| compound | space group | case | method | remark | result |
|---|---|---|---|---|---|
| aqueous conversion of [Co(C2H4O7P2)(H2O)3]⁻ (octahedral, quintet, ligand bound by 1 alcohol O and 2 phosphoryl O, protonated at phosphoryl O) to [Co(C2H4O7P2)(H2O)4]⁻ (octahedral, singlet, ligand bound by 1 alcohol O and 1 phosphoryl O, protonated at phosphoryl O) | - | balanced by liquid water; ligand, in any protonation state: 1-hydroxyethane-1,1-diphosphonate | PBE0-D3(BJ)/SMD//B3LYP-D4 with no outer waters | not checked against measurements; a ligand is largely a radical, so the oxidation state is only formal | standard Gibbs energy change at 25 °C 57.3 kJ/mol |
| AlHF* → AlH* + F* on Ru(0001) | - | - | harmonic transition-state theory on RPBE//rev-vdW-DF2 | - | log10 of the forward rate constant in s⁻¹ (200 °C) -9.3; log10 of the forward rate constant in s⁻¹ (300 °C) -5.4; log10 of the forward rate constant in s⁻¹ (400 °C) -2.7; log10 of the backward rate constant in s⁻¹ (300 °C, per site at unit coverages) 12.5 |
| ZrSiO4 | I41/amd | Y on Zr's site, in its lowest form at each charge | HSE06 | not checked against measurements | lowest principal value of the elastic dipole (positive if it expands the crystal) (charge -1, Fermi level at the valence band top) 11.8 eV; middle principal value of the elastic dipole (positive if it expands the crystal) (charge -1, Fermi level at the valence band top) 11.8 eV; highest principal value of the elastic dipole (positive if it expands the crystal) (charge -1, Fermi level at the valence band top) 12.9 eV |
| the aqueous conversion of [Cu(C5H7O2)(H2O)] (distorted T-shaped, singlet, ligand bound by 2 carbonyl O) to [Cu(C5H7O2)(H2O)2] (T-shaped, singlet, ligand bound by 1 C) | - | balanced by liquid water; ligand, in any protonation state: acetylacetonate | PBE0-D3(BJ)/SMD//B3LYP-D4 with no outer waters | not checked against measurements | standard Gibbs energy change at 25 °C 21.0 kJ/mol |
| reaction ReBr4⁺(g) → ReBr3⁺(g) + Br(g) | - | - | ωB97M-V//ωB97X-D3(BJ) | not checked against measurements | dissociation energy at 0 K 2.63 eV |
| gas-phase dissociative electron attachment e⁻ + WOCl4(SMe2) → WCl4(SMe2)⁻ + O | - | - | r²SCAN-D4//ωB97X-D3(BJ) | not checked against measurements | thermochemical threshold energy at 0 K 4.11 eV |
| reaction of [Hf(OH)2(H2O)6]²⁺ with C2H5NO2 in water to give [Hf(C2H5NO2)(OH)2(H2O)3]²⁺ and 3 H2O | - | ligand, in any protonation state: glycinate | ωB97M-V/SMD//B3LYP-D4 with no outer waters | not checked against measurements, and ωB97M-V/SMD's mean absolute error on binding constants is 8.1 log units | log10 of the equilibrium constant at 25 °C 8.2; standard Gibbs energy of reaction at 25 °C -47.0 kJ/mol |
| baddeleyite-type HfO2 | - | Ru on the Hf site (RuHf), most stable configuration of each charge state | DD-r²SCAN | the supercell may bias an open shell's anisotropy; not checked against measurements | lowest principal value of the elastic dipole (positive if it expands the crystal) (charge 0) -10.4 eV; middle principal value of the elastic dipole (positive if it expands the crystal) (charge 0) -2.0 eV; highest principal value of the elastic dipole (positive if it expands the crystal) (charge 0) 1.4 eV |
| AlMe2Cl adsorbed on Pt(111), with a quarter layer of O in fcc hollows (2×2) | - | not dissociated, surface concentration 0.94E14 cm-2 | rev-vdW-DF2 | not checked against measurements; at best metastable, as a reacted form is lower in r2SCAN+rVV10 | adsorption energy (against half a free [AlMe2Cl]2 molecule) -1.02 eV |
| second transition state in the aqueous oxidation of the Si-Si bond of SiH2(OH)-Si(GeH3)3 (a cluster model of SiGe) by H2O2 | - | 3 further explicit waters, etchant at 1 mol/L, multistep oxidation; at this point: 2 H transfers | ωB97M-V/SMD//B3LYP-D4 | - | Si-Si Wiberg bond order (bond to the leaving group) 0.88; intrinsic atomic orbital charge on the central Si 0.92 e; intrinsic atomic orbital charge on the leaving Si -0.11 e |
| bare wurtzite ZnO(10-10) | - | ligand transfer O* + CCl4 → O-CCl3* + Cl*, which hands Cl to a top Zn atom (originally bonded to 3 O), 1.34 nm² cell | r²SCAN+rVV10 | - | zero-point correction to the activation barrier (from the adsorbed state) -0.02 eV; zero-point correction to the transition-state energy (relative to the separated reactants) 0.00 eV; zero-point correction to the adsorption energy before reaction 0.02 eV |
| reaction Mo(N(CH3)2)* → Mo* + N(CH3)2* on Mo/N-terminated β-Mo2N(001) | - | - | RPBE//rev-vdW-DF2 | this method puts whole depositions too far uphill | reaction energy (each species adsorbed separately) 0.64 eV |
| GaAs (F-43m) at a substitutional Se doping level of 8.1×10²⁰ cm⁻³ (As-site dopant fraction x = 3.7%) | - | neutral dopants in a periodic supercell, undoped r2SCAN lattice parameters, without SOC | HSE06 on r²SCAN geometries | not checked against measurements | shift on doping of the lowest level into which the conduction band edge splits -0.199 eV; spectral weight of the lowest level into which the conduction band edge splits 86 %; shift on doping of the second-lowest level into which the conduction band edge splits 0.292 eV; spectral weight of the second-lowest level into which the conduction band edge splits 13 % |
| solid Sn(tBu)Cl3 | - | molecular crystal, space group P21/m, 2 formula units per primitive cell | r²SCAN+rVV10//rev-vdW-DF2 | the same calculation in rev-vdW-DF2 missed its lab check on differences between like compounds; melting and decomposition are ignored | log10 of the vapor pressure in Pa (25 °C) 0.4; log10 of the vapor pressure in Pa (75 °C) 2.5; log10 of the vapor pressure in Pa (125 °C) 4.1; sublimation temperature at a vapor pressure of 1 Torr 337 K |
| gas-phase reaction SiH3OCH(CH2N(CH3)2)(CH3) → CH3N(CH2)CH3 + SiH3OCHCH3 | - | - | ωB97M-V//PBE0-D3(BJ) | not checked against measurements | reaction enthalpy at 298 K 333.5 kJ/mol |
| gas-phase oxidative addition Pt(CH3)2(cod) + H2 → PtH2(CH3)2(cod) | - | cod: 1,5-cyclooctadiene | ωB97X-D3(BJ) | the path may end in a higher isomer of the product | reaction entropy at 298 K and 1 bar -128.2 J/(mol K); zero-point contribution to the reaction enthalpy 24.1 kJ/mol |
| CH3C(CH)CH3* → CH3C(C)CH3* + H* on Rh(111) | - | - | r²SCAN+rVV10//rev-vdW-DF2 | not checked against measurements; the slab's lower magnetic state isn't used | reaction energy (each species adsorbed separately) -0.55 eV |
| splitting of chemisorbed AlH3Cl into adsorbed AlH2Cl and a hydrogen adatom on Al-terminated Al3Ti(110) | - | - | harmonic transition-state theory on optB88-vdW//rev-vdW-DF2 | the same calculation in rev-vdW-DF2 missed its lab check on barriers; the saddle is mainly another motion than the bond's breaking | log10 of the forward rate constant in s⁻¹ (200 °C) 10.8; log10 of the forward rate constant in s⁻¹ (300 °C) 11.2; log10 of the forward rate constant in s⁻¹ (400 °C) 11.4; log10 of the backward rate constant in s⁻¹ (300 °C, per site at unit coverages) 10.5 |
| a-SiO2 (4.1 OH/nm²) | - | HfI4 adsorbed on a full inhibitor layer of bis(dimethylamino)dimethylsilane (bound by SiMe2(NMe2)2 + H* → SiC4H12N* + C2H7N; 2.1 per nm²), less one molecule per cell,, surface cell area 1.45 nm² | transition-state theory on optB88-vdW//r²SCAN+rVV10 | not checked against measurements; one patch of a glass that a learned potential made; the reference layer relaxed to a lower form; the slab has a lower form; with estimated vibrations | Arrhenius activation energy of molecular desorption (250 °C) 0.84 eV; log10 of the rate constant of molecular desorption in s⁻¹ (150 °C) 8.4; log10 of the rate constant of molecular desorption in s⁻¹ (250 °C) 10.3; log10 of the rate constant of molecular desorption in s⁻¹ (350 °C) 11.6 |
| AlH2(N(CH3)2)* on mixed Al/Ir-terminated IrAl(110) | - | - | r²SCAN+rVV10//rev-vdW-DF2 | the same calculation in rev-vdW-DF2 missed its lab check on binding energies; a bond is so stretched that an adsorbate may be little more than its pieces | harmonic free energy of adsorption at 10 Pa (200 °C) -3.01 eV; harmonic free energy of adsorption at 10 Pa (300 °C) -2.76 eV; harmonic free energy of adsorption at 10 Pa (400 °C) -2.51 eV |
| rutile TiO2 | - | (101) film at -3% biaxial strain, space group P21/c | PBEsol | not checked against measurements | lowest zone-center optical phonon (24-atom cell, no LO-TO splitting) 49 cm-1; highest zone-center optical phonon (24-atom cell, no LO-TO splitting) 842 cm-1 |
| Fe(CO)5 (solid) | - | 2 formula units per primitive cell of the C2/c molecular crystal | rev-vdW-DF2 | - | density 1.884 g/cm³; lattice constant along the unique axis 6.717 Å; lowest optical phonon wavenumber at Γ 30 cm-1 |
| reaction Al(CH3CH(CH2)CH3)3(g) + Rh(CH2CHCH2)3(g) → RhAl(s) + 3 CH3C(CH2)CH3(g) + 3 CH2CCH2(g) + 3 H2(g) | - | - | ωB97M-V with measured sublimation enthalpies and rev-vdW-DF2's formation energy of the solid | this method missed its lab check | reaction enthalpy at 298 K 2.71 eV |
| Ge | - | interstitial Zn atom (Zn(i)), charge-neutral | PBEsol (partly with r²SCAN force constants) + T-matrix | not checked against measurements; from a small supercell, whose images affect the defect strongly; the host's gap nearly or wholly closes in this functional; sensitive to a small gap between the defect's levels | resonant phonon-scattering frequency 3.6 THz |
| Rh–W pair (neutral atoms, isolated) | - | lowest state identified, atoms colliding head-on, vs. initial relative kinetic energy | scalar-relativistic r²SCAN | not checked against measurements; lacks spin-orbit coupling, which matters here | distance of closest approach (at 1 eV) 1.704 Å; distance of closest approach (at 3 eV) 1.654 Å; distance of closest approach (at 10 eV) 1.538 Å; distance of closest approach (at 30 eV) 1.378 Å; distance of closest approach (at 100 eV) 1.159 Å |
| freestanding (101)-oriented tetragonal Hf0.5Zr0.5O2 (P42/nmc) thin film with a thickness of 6 cation layers | - | indexed on a 3.6 × 3.6 × 5.2 Å cell, Hf and Zr in alternate planes, bare, doped with 2 Y for Hf and 1 O vacancy per 45 Å² cell, dopants in the second cation layer | r²SCAN on r²SCAN+rVV10 geometries | the same calculation in r2SCAN+rVV10 missed its lab check; the doped film is only metastable with the dopants in the middle | segregation energy from the film's middle (negative if favorable) -0.508 eV per Y |
| wurtzite AlN | P63mc | Tc on Al's site, in its lowest form at each charge | HSE06 | not checked against measurements | transition level above valence band (+1/0) 2.83 eV; pressure coefficient of the transition level's height above the valence band (+1/0) 2 meV/GPa; pressure coefficient of the transition level's depth below the conduction band (+1/0) 42 meV/GPa |
| InGaZnO4 | P2/m | vacancy of In next to interstitial H, Ga and Zn ordered in rows, charge -1, spin 1/2, on the In site with 6 O at a mean 2.19 Å, about Cs symmetry, nucleus: Ga with 5 O at 1.87 to 2.17 Å, 3.7 Å from the atom with the most spin, mean of 2 alike | HSE06 | the isotropic part lacks core polarization | principal ⁶⁹Ga hyperfine value (smallest in size) -2.23 MHz; principal ⁶⁹Ga hyperfine value (middle in size) -3.29 MHz; principal ⁶⁹Ga hyperfine value (largest in size) -3.40 MHz |
| 2H-WSe2 | - | N–Ta defect pair (NSe–TaW), 2H polytype, at the measured lattice, charge -1, Cs symmetry, local vibrational mode: the 3rd highest of 4 | r2SCAN | - | share of the mode's kinetic energy (on the defect's N) 0.97; angle of the motion from the c axis (for the defect's N) 89 degrees |
| the aqueous reaction HF + Ge(OH)3(NHGe(OH)3) → Ge(OH)3(NH2) + GeF(OH)3 | - | undissociated molecules at 1 mol/L in pure water, no explicit solvent | ωB97M-V/C-PCM//B3LYP-D4 | checked against only a few measurements | Gibbs energy of reaction at 25 °C -42.0 kJ/mol |
| SiHN(CH3)2 on tetragonal WSi2(112) with Si termination | - | - | rev-vdW-DF2 | the surface itself rearranges | shortest bond from adsorbate N to surface Si 1.87 Å; shortest bond from adsorbate Si to surface Si 2.50 Å; shortest bond from adsorbate Si to surface W 2.65 Å; C-N bond length within the adsorbate 1.48 Å; N-Si bond length within the adsorbate 2.04 Å; Si-H bond length within the adsorbate 1.50 Å |
| (110) monoclinic CuAl surface | No. 12 | outer planes as cut: Al/Al/Al/Cu at depths of 0.0/0.5/0.9/1.4 Å, axes: 12.1 × 4.1 × 6.9 Å | rev-vdW-DF2 | not checked against measurements; the surface reconstructs far from this termination | work function 4.36 eV |